Crystal, System, Functional, Remark, "Core-level F 1s binding energy (from the vacuum level of the adsorbate-free surface, calibrated to one measured line) [eV]"
bare monoclinic-phase HfO2 (001) substrate, "F atom (bonded to C, and to Hf of the surface; F-C 1.43 Å, F-surface Hf 2.43 Å) of intact adsorbed hexafluorobutadiene, adsorbed at an areal density of 0.95/nm²", r²SCAN ΔSCF on r²SCAN+rVV10 geometries, "its lab check passed, but had no case like this; the surface is metastable, as it has a lower form; at best metastable, as a reacted form is lower; a bond of the surface opens", 692.91